Calculations on WOSe in Pmm2 with r2SCAN+rVV10 yield a highest magnetic moment on any atom of 0.33 μ_B, a saturation magnetization of 0.00 T and a magnitude of the spin polarization at the Fermi level of 27 %.

Calculations on monoclinic Fe₈O₉(OH)₆ in C2, No. 5 with r2SCAN+U+rVV10 yield a highest magnetic moment on any atom of 3.97 μ_B.

With r2SCAN meta-GGA, we obtain for cubic Co₂Pt₃ in P4₁32, No. 213 a highest magnetic moment on any atom of 2.22 μ_B, a saturation magnetization of 0.93 T, a magnitude of the spin polarization at the Fermi level of 62 % and a min(E_non-FM) − EFM of 102 meV per magnetic atom.

With r2SCAN meta-GGA, we obtain for NdRu2O5 in P2/c (remark: 4f moments left out) a highest magnetic moment on any atom of 1.37 μ_B, a saturation magnetization of 0.00 T, a magnitude of the spin polarization at the Fermi level of 0.00 % and a min(E_non-FM) − EFM of -217 meV per magnetic atom.

Calculations on tetragonal Ni₂Pd₄Ag in I4/mmm, No. 139 with r2SCAN meta-GGA (remark: the magnetic order is undecided) yield a highest magnetic moment on any atom of 1.07 μ_B, a saturation magnetization of 0.00 T, a magnitude of the spin polarization at the Fermi level of 0.00 % and a min(E_non-FM) − EFM of 0.0 meV per magnetic atom.

Calculations on monoclinic Ni₂TiS₄ in Cm, No. 8 with r2SCAN meta-GGA yield a highest magnetic moment on any atom of 1.23 μ_B and a saturation magnetization of 0.00 T.

Calculations on Y2MnFeCo2Si4 in P-4m2 with r2SCAN meta-GGA (remark: the magnetic order is undecided) yield a highest magnetic moment on any atom of 2.56 μ_B, a saturation magnetization of 0.00 T, a magnitude of the spin polarization at the Fermi level of 0.00 % and a min(E_non-FM) − EFM of -4 meV per magnetic atom.

With r2SCAN+rVV10, we obtain for CrP2N5 in P4/nmm a highest magnetic moment on any atom of 0.86 μ_B, a saturation magnetization of 0.00 T and a min(E_non-FM) − EFM of -9 meV per magnetic atom.

With r2SCAN meta-GGA, we obtain for BaNi2Fe2N4 in C2/c a highest magnetic moment on any atom of 2.97 μ_B, a saturation magnetization of 0.00 T, a magnitude of the spin polarization at the Fermi level of 0.00 % and a min(E_non-FM) − EFM of -80 meV per magnetic atom.

Calculations on orthorhombic HfMnSn₂ in Cmmm, No. 65 with r2SCAN meta-GGA yield a highest magnetic moment on any atom of 3.62 μ_B, a saturation magnetization of 0.00 T, a magnitude of the spin polarization at the Fermi level of 0.00 % and a min(E_non-FM) − EFM of -7 meV per magnetic atom.

Calculations on hexagonal NbVS₃ in P6̄m2, No. 187 with r2SCAN+rVV10 yield a highest magnetic moment on any atom of 0.84 μ_B, a saturation magnetization of 0.00 T, a magnitude of the spin polarization at the Fermi level of 0.00 % and a min(E_non-FM) − EFM of -12 meV per magnetic atom.

Calculations on monoclinic Hf₂TiO₅ in P2₁/c, No. 14 with r2SCAN+U yield a highest magnetic moment on any atom of 1.12 μ_B and a saturation magnetization of 0.00 T.

With r2SCAN+U+rVV10, we obtain for trigonal BiCoGaO₆ in P321, No. 150 a highest magnetic moment on any atom of 0.94 μ_B.

Calculations on V5Mn2Zn3 in P4/nmm with r2SCAN meta-GGA (remark: the magnetic order is undecided) yield a highest magnetic moment on any atom of 2.74 μ_B, a saturation magnetization of 0.27 T and a magnitude of the spin polarization at the Fermi level of 10 %.

Calculations on orthorhombic TiFeAl in Imma, No. 74 with r2SCAN meta-GGA yield a highest magnetic moment on any atom of 2.35 μ_B, a saturation magnetization of 0.30 T and a magnitude of the spin polarization at the Fermi level of 5 %.

Calculations on triclinic Li₂₇Mg₆Mn₅N₂₂ in P1, No. 1 with r2SCANh (remark: the magnetic order is undecided) yield a highest magnetic moment on any atom of 1.58 μ_B and a min(E_non-FM) − EFM of 2 meV per magnetic atom.

Calculations on orthorhombic Co₃RhSi₂ in Pmn2₁, No. 31 with r2SCAN meta-GGA (remark: the magnetic order is undecided) yield a highest magnetic moment on any atom of 1.39 μ_B, a saturation magnetization of 0.21 T, a magnitude of the spin polarization at the Fermi level of 10 % and a min(E_non-FM) − EFM of -3 meV per magnetic atom.

Calculations on tetragonal Ni₂NbO₅ in I4mm, No. 107 with r2SCAN+U yield a highest magnetic moment on any atom of 1.45 μ_B, a saturation magnetization of 0.00 T, a magnitude of the spin polarization at the Fermi level of 0.00 % and a min(E_non-FM) − EFM of -7 meV per magnetic atom.

Calculations on orthorhombic MgMn₄AlB₄ in Pmmm, No. 47 with r2SCAN meta-GGA yield a highest magnetic moment on any atom of 2.74 μ_B, a saturation magnetization of 0.00 T, a magnitude of the spin polarization at the Fermi level of 0.00 % and a min(E_non-FM) − EFM of -82 meV per magnetic atom.

Calculations on BiCuVO6 in P-1 with r2SCAN+rVV10 yield a highest magnetic moment on any atom of 0.79 μ_B, a saturation magnetization of 0.00 T and a min(E_non-FM) − EFM of -13 meV per magnetic atom.

With r2SCAN meta-GGA, we obtain for tetragonal Co₃Cu₅ in P4/nmm, No. 129 (remark: the magnetic order is undecided) a highest magnetic moment on any atom of 1.95 μ_B, a saturation magnetization of 0.71 T, a magnitude of the spin polarization at the Fermi level of 40 % and a min(E_non-FM) − EFM of 0.0 meV per magnetic atom.

Calculations on cubic LiTaMnH₆ in F4̄3m, No. 216 with r2SCAN meta-GGA yield a highest magnetic moment on any atom of 0.37 μ_B, a saturation magnetization of 0.20 T, a magnitude of the spin polarization at the Fermi level of 98 % and a min(E_non-FM) − EFM of 17 meV per magnetic atom.

With r2SCAN+U+rVV10, we obtain for orthorhombic ZrV₂O₅ in Cmcm, No. 63 a highest magnetic moment on any atom of 1.49 μ_B, a saturation magnetization of 0.00 T and a min(E_non-FM) − EFM of -11 meV per magnetic atom.

With r2SCAN meta-GGA, we obtain for triclinic Cu₂HfO₄ in P1̄, No. 2 a highest magnetic moment on any atom of 0.64 μ_B, a saturation magnetization of 0.00 T and a min(E_non-FM) − EFM of -51 meV per magnetic atom.